DFT results

Crystal & Symmetry & System & Method & Remark & Result \\
\hline
Ru(0001), with a quarter layer of O in hcp hollows (2×2) & - & surface Ru atom (bonded to O and 9 Ru, and to Si of the adsorbate; 1.2 Å below the adsorbate-free surface's top heavy atom) beside intact adsorbed Si2Cl6, coverage 0.99 per nm² & PBEsol ΔSCF on r2SCAN+rVV10 geometries & its lab check passed, but had no case like this; at best metastable, as a reacted form is lower & Ru 3d5/2 BE (vs. E$_{F}$, one-point calibration to experiment) 279.84 eV; XPS chemical shift of Ru 3d5/2 from the substrate component -0.16 eV \\
(2×2)-O_fcc/Ir(111) at θ_O = 0.25 & - & surface Ir atom (bonded to H and 9 Ir; 1.2 Å below the adsorbate-free surface's top heavy atom) beside reacted PH3 (split into HP (on Ir and O), OH (with O from the slab, with no bond to the surface) and H (on Ir)), areal coverage of 0.98 per square nanometer & PBEsol ΔSCF on r2SCAN+rVV10 geometries & its lab check passed, but had no case like this; other products may be lower & Ir 4f7/2 BE (vs. E$_{F}$, one-point calibration to experiment) 60.21 eV; XPS chemical shift of Ir 4f7/2 from the substrate component -0.59 eV \\
c-boron nitride & - & hydrogen–carbon defect pair ($\mathrm{H_{i}}$–$\mathrm{C_{B}}$), charge 0, atom: N with 1 C at 1.48 Å and 3 B at 1.53 to 1.60 Å, 1.5 Å from the defect & r2SCAN ΔSCF & such values missed their lab check & N 1s core-level shift relative to the perfect crystal 0.92 eV; initial-state term of ΔE$_{B}$(N 1s) (defective minus perfect crystal) 1.00 eV; final-state relaxation contribution to the N 1s BE shift from the perfect-lattice value -0.08 eV \\
glassy InGaZnO$_{4}$ & - & O atom (bonded to 1 In and 3 Zn; 3.14 Å from the defect) at interstitial H (charge -1; as a hydroxyl; nearest metals Zn at 2.5 Å, Zn at 2.5 Å, Ga at 2.7 Å, In at 2.9 Å and Ga at 3.0 Å) & LAK on r2SCAN geometries & such values missed their lab check; a learned potential made the glass; it may ionize in a larger cell; metals trap two of the electrons, and in HSE06 such forms are almost never as stable as charge +1 & ¹⁷O QCC (C_Q) 2.38 MHz \\
substrate-free ZrO$_{2}$ film 5 cation layers thick, cut parallel to the (111) plane of the cubic Fm-3m crystal & - & both faces clean, not allowed to lower its symmetry & r2SCAN+rVV10 & not checked against measurements; keeps its phase only while its symmetry is held & E$_{surf}$ (mean of both faces) 1.27 J/m2; energy with respect to the bulk monoclinic (P21/c) phase 493.2 meV per cation; ΔE above the lowest-energy configuration found for the same film 36 meV per cation; absolute value of the vacuum-level discontinuity across the film 0.00 eV \\
In_i in amorphous Ta$_{2}$O$_{5}$ & - & Fermi energy at midgap & DD-PBE0 on r2SCAN geometries & not checked against measurements; a learned potential made the glass & charge state with the lowest formation energy 3 e \\
Zn(C$_{2}$H$_{5}$)$_{2}$F_ads on molybdenum (110) & - & - & RPBE//rev-vdW-DF2 & the same calculation in rev-vdW-DF2 missed its lab check; a bond is so stretched that an adsorbate may be little more than its pieces; some starts fell apart, so it may be short-lived & formation energy relative to Zn(s), CH$_{4}$(g), HF(g) and H$_{2}$(g) 2.78 eV \\
Si & Fd-3m & 30° Shockley partial, Burgers vector 1/6⟨112⟩, line along ⟨110⟩, glide plane (111), core structure: glide set, with its core atoms paired along the line, dipole array with cores 18 Å apart & HSE06 on r2SCAN geometries & not checked against measurements & E$_{core}$ + E$_{el}$ + E$_{SF}$ per unit length of dislocation 0.422 eV/Å \\
a free-standing (101) film of 6 cation layers cut from tetragonal (P42/nmc) HfO2 & - & indexed on a 3.6 × 3.6 × 5.2 Å cell, bare, doped with 1 Si for Hf per 45 Å² cell, dopants in the second cation layer & PBEsol on r2SCAN+rVV10 geometries & the same calculation in r2SCAN+rVV10 missed its lab check & Si segregation energy relative to the slab centre (negative if favourable) -0.120 eV per Si \\
ZnTe & F-43m & Fe on Zn's site at the coherent twin boundary on (111), a rotation twin, charge +1 & PBEsol on r2SCAN geometries & not checked against measurements & dopant segregation energy at the site closest to the fault plane, taken from the side of the polar fault with the lower dopant energy, negative values meaning segregation is favored -0.013 eV \\
alpha-quartz silica & P3$_{2}$21 & hydrogen interstitial, charge 0, spin 1/2, about C2 symmetry, nucleus: Si with 4 O at 1.61 Å, 3.62 Å from the atom with the most spin, mean of 2 alike & PBEsol on HSE06 geometries & this charge is never the stable one; the isotropic part lacks core polarization & ²⁹Si isotropic hyperfine coupling constant -3.93 MHz; silicon-29 dipolar hyperfine coupling constant (A∥ − A$_{iso}$)/2 -0.47 MHz \\
Ta-doped Cu(100) (one substitutional dopant, site 1.8 Å below the surface) & - & - & r2SCAN+rVV10 on rescaled rev-vdW-DF2 geometries & the same calculation in rev-vdW-DF2 missed its lab check on pure metals & E$_{sub}$ (Ta replacing Cu, solid Ta and Cu as references) 1.13 eV; energy of segregation from the corresponding site 5.4 Å deep to this site (negative if favorable) -0.09 eV \\
SiBr$_{3}$* → SiBr$_{2}$* + Br* on the Si-terminated TaSi$_{2}$(10$\bar{1}$2) surface & - & - & r2SCAN+rVV10//rev-vdW-DF2 & not checked against measurements & energy of reaction with all species adsorbed separately -0.39 eV \\
ZnMe2 adsorbed on fluorinated bixbyite In2O3(111), with 10.1 F per nm² & - & coverage 0.56 per nm², reacted: split into ZnCH3 (on F) and CH3 (on O), 1 Zn-C bond opened & RPBE-D3//r2SCAN+rVV10 & not checked against measurements; electrons probably enter the slab's conduction band, so it's sensitive to the cell and method; one of several forms of this termination; other products may be lower & reactive adsorption energy E$_{ads}$ vs. gas-phase adsorbate (more negative = stronger binding) -1.83 eV \\
reaction Al(CH3CH(CH2)CH3)2* → Al(CH3CH(CH2)CH3)* + CH3CH(CH2)CH3* on Al-terminated Al3Ta(110) & - & - & harmonic transition-state theory on rev-vdW-DF2 & this method missed its lab check on barriers; only an estimate, as no saddle converged & log₁₀ of the forward rate constant k$_{f}$ (s⁻¹) at 200 °C 9.9; log₁₀ of the forward rate constant k$_{f}$ (s⁻¹) at 300 °C 10.4; log₁₀ of the forward rate constant k$_{f}$ (s⁻¹) at 400 °C 10.7; log10 of the reverse rate constant in s⁻¹ at 300 °C, per site at unit coverages 12.1 \\
the reaction cyclo[C(CH3)N(CH3)SiHN(CH3)]* → cyclo[C(CH3)N(CH3)SiN(CH3)]* + H* on Co(0001) & - & - & rev-vdW-DF2 & not checked against measurements & energy of reaction with all species adsorbed separately -0.20 eV \\
amorphous Ga-Zn oxide (Ga:Zn = 5:1) & - & Ga atom (bonded to 5 O; 3.37 Å from the defect) at an O vacancy holding two H (charge +2; as one H on metal and a hydroxyl; the missing O was bonded to 2 Ga and 2 Zn; nearest metals Ga at 1.8 Å, Zn at 2.2 Å, Ga at 2.3 Å, Zn at 2.5 Å and Ga at 3.2 Å) & DFT (r2SCAN) & not checked against measurements; a learned potential made the glass; without the cell's charged background, about 0.2 eV higher per unit of positive charge; with the core hole its sign may differ & initial-state gallium 1s core-electron binding energy minus its mean value in the film without defects -0.24 eV; initial-state contribution to the Ga 1s binding energy shift, referenced to the same atom with no defect present 0.09 eV \\
gaseous Hf(C14H20NSi2)(NMe2) (C14H20NSi2 has SMILES C[Si](C)([N-][Si](C)(C)[c-]1cccc1)[c-]1cccc1) & - & from the crystal with space group P21/c, 4 formula units per primitive cell, hypothetical packing copied from the Zr analogue & rev-vdW-DF2 & - & total dipole moment μ$_{tot}$ 0.99 D; mean r(Hf–N) 2.105 Å; mean r(Hf–C) 2.520 Å \\
a-InGaZnO (In:Ga:Zn = 5:1:6) & - & O atom (bonded to 2 In and 2 Zn; 3.75 Å from the defect) at interstitial H (charge -1; as a hydroxyl; nearest metals Zn at 2.4 Å, Zn at 2.5 Å, Zn at 2.5 Å, Ga at 2.7 Å and In at 2.8 Å) & LAK on r2SCAN geometries & such values missed their lab check; a learned potential made the glass; it may ionize in a larger cell; metals trap two of the electrons, and in HSE06 such forms are almost never as stable as charge +1; includes a lasting rearrangement of the glass & ¹⁷O QCC (C_Q) 1.39 MHz \\
the gas-phase dissociative electron attachment e⁻ + SnH2(SiH3) → SnH2⁻ + SiH3 & - & - & r2SCAN-D4//ωB97X-D3(BJ) & not checked against measurements & thermochemical onset at 0 K 0.43 eV \\
monoclinic hafnium oxide & P2$_{1}$/c & vanadium dopant on a hafnium site, charge state +1, free-carrier scattering neglected, defect concentration 1 × 10²⁰ cm⁻³, directionally averaged & r2SCAN + T-matrix and Boltzmann transport & this method missed its lab check on dopants that give free carriers; the host's anharmonic force constants fit less well than usual & LTC at 300 K with the defect modelled solely by its mass difference ΔM 12.3 W/m-K \\
Al(acac)I adsorbed on Al-terminated θ-CuAl2(001) & - & acac: acetylacetonate & rev-vdW-DF2 & the surface itself rearranges & q$_{Bader}$(ads) -2.07 e; Δφ on adsorption at 1.46 nm² per adsorbate 0.24 eV; largest harmonic frequency of the adsorbed species 3067 1/cm \\
silicon oxycarbide (amorphous, 9 at% C, 0 at% H, model formula Si$_{42}$C$_{10}$O$_{64}$) & - & one CO molecule, one amorphous cell, at its Si7O7 ring bottleneck, nearest atom 2.31 Å from the center in the gas-free matrix, minimum penetrant–matrix distance C–O 2.52 Å & transition-state theory on r2SCAN+rVV10 & not checked against measurements; the glass is a bond-switching model; for the intact gas, which may also react with the glass; uncertain by an order of magnitude or more; a real film may be far more permeable & decadic logarithm of the gas permeability coefficient in mol·m⁻¹·s⁻¹·Pa⁻¹ for that cell at infinite dilution and 25 °C -27.7; decadic logarithm of the gas permeability coefficient in mol·m⁻¹·s⁻¹·Pa⁻¹ for that cell at infinite dilution and 200 °C -23.2; decadic logarithm of the gas permeability coefficient in mol·m⁻¹·s⁻¹·Pa⁻¹ for that cell at infinite dilution and 400 °C -20.9; decadic logarithm of the gas permeability coefficient in mol·m⁻¹·s⁻¹·Pa⁻¹ for that cell at infinite dilution and 900 °C -18.5 \\
wurtzite ZnO & P63mc & La on Zn's site, charge +1, no free-carrier scattering, averaged over directions & PBEsol (partly with r2SCAN force constants) + T-matrix and Boltzmann transport & the same calculation in r2SCAN missed its lab check on dopants that give free carriers; the defect's scattering is probably a little low & lattice thermal conductivity (LTC) with 1 × 10^17 defects/cm^3 at T = 300 K 46.3 W/m-K; lattice thermal conductivity at 300 K for a defect concentration of 1 × 10¹⁸ cm⁻³ 45.2 W/m-K; lattice heat conductivity for 1 × 10¹⁹ defects per cubic centimeter at 300 K 39.3 W/m-K; lattice thermal conductivity at 300 K for a defect concentration of 1 × 10²⁰ cm⁻³ 25.3 W/m-K; lattice thermal conductivity at 300 K for a defect concentration of 1 × 10²¹ cm⁻³ 9.64 W/m-K \\
[Pd(H$_{2}$O)$_{4}$]^2+ + C$_{3}$H$_{4}$N$_{2}$ <=> [Pd(C$_{3}$H$_{4}$N$_{2}$)(H$_{2}$O)$_{3}$]^2+ + H$_{2}$O (aqueous) & - & ligand, in any protonation state: imidazole & ωB97M-V/C-PCM//B3LYP-D4 with no outer waters & the same calculation in ωB97M-V/SMD missed its lab check & log K for binding at 25 °C 16.2 \\
pristine W(100) & - & one impact of a neutral 25 eV He atom, incident along the normal, on a line that passes 0.19 Å from W 1.5 Å below the top and 0.21 Å from W 4.7 Å below the top, slab at 0 K, depths below the host's highest atom, negative above it & r2SCAN molecular dynamics & one trajectory, not a mean & potential energy gain after 11.1 fs 23.41 eV; potential energy gain after 13.7 fs 5.23 eV; potential energy gain after 17.8 fs 1.35 eV; potential energy gain after 19.8 fs 0.71 eV; potential energy gain after 21.8 fs 0.45 eV; potential energy gain after 25.6 fs 0.36 eV \\
In(NH$_{2}$)⁺ + NH$_{2}$⁻ channel in the electron-impact ion-pair dissociation of gas-phase In(NH$_{2}$)$_{2}$ & - & - & CCSD(T)//ωB97X-D3(BJ) & not checked against measurements & thermochemical onset at 0 K 8.36 eV \\
SrNi2Ge & P63/mmc & - & r2SCAN+SOC + Boltzmann transport & the same calculation in r2SCAN missed its lab check & a-axis electron mean free path at 295 K, ρλ/ρ$_{ph}$ 9.40 nm; electron mean free path λ along c at 295 K, from the ρλ product and the phonon-limited resistivity 7.72 nm; λ$_{e}$ along a (current-weighted, T = 295 K) 9.64 nm; current-weighted electron MFP along c at 295 K 9.96 nm \\
rock salt magnesium oxide & - & oxygen–magnesium divacancy ($\mathrm{V_{O}}$–$\mathrm{V_{Mg}}$), spin-1/2 center with net charge +1 and nearly C4v symmetry & r2SCAN on HSE06 geometries & - & total spin population on the Mg atoms -0.02 electrons; total spin population on the O atoms 1.02 electrons \\
gaseous PtO(OH)2⁻ & - & anion of: dihydroxooxoplatinum & ωB97M-V//ωB97X-D3(BJ) & - & ground-state spin multiplicity (2S + 1) 2 \\
beta-Si3N4 & P63/m & interstitial B & G0W0@r2SCAN + r2SCAN relaxation energies & a lower state may be missing; an unsure finite-size correction; the host's gap may be too narrow; not converged with the cell's size; not checked against measurements & (3+/2+) triple donor level above the valence band 1.47 eV \\
Si(110) surface with its remaining dangling bonds terminated by H & - & reaction PH3(g) → PH2* + H* (dissociative adsorption) at two bonded surface atoms (bare Ge and bare Ge), 1.25 nm² surface cell & transition-state theory on HSE06-D3(BJ)//r2SCAN+rVV10 with a CCSD(T) cluster correction & r2SCAN+rVV10 missed its lab check on barriers & common logarithm of the barrier-crossing frequency per free site, in s⁻¹, from the gas at 1 Torr and 400 °C 1.5; common logarithm of the barrier-crossing frequency per free site, in s⁻¹, from the gas at 1 Torr and 600 °C 1.7; common logarithm of the barrier-crossing frequency per free site, in s⁻¹, from the gas at 1 Torr and 800 °C 1.8; common logarithm of the barrier-crossing frequency per free site, in s⁻¹, from the gas at 1 Torr and 1000 °C 2.0; log10 k$_{ads}$→TS (k in s⁻¹) at 400 °C 5.7; log10 k$_{ads}$→TS (k in s⁻¹) at 600 °C 7.3 \\